bare TiN(100) vs. a-SiO2, σ(OH) = 4.1 nm⁻², initial uptake of RuO4 after the inhibitor butylphosphonic acid (100 Pa; a full layer wherever it stays), precursor at 10 Pa by transition-state theory on rev-vdW-DF2//r2SCAN+rVV10 (no better than guessing on published processes) (remark: this method missed its lab check on sticking probabilities; first steps on ideal surfaces, not a film's selectivity; one patch of a glass that a learned potential made; the slab has a lower form; this approach missed its lab check on selectivity; uptake on TiN(100) is rough) => log10 of the uptake rate ratio, TiN(100) versus SiO2, 150 °C -3.1, log10 of the uptake rate ratio, TiN(100) versus SiO2, 250 °C -2.7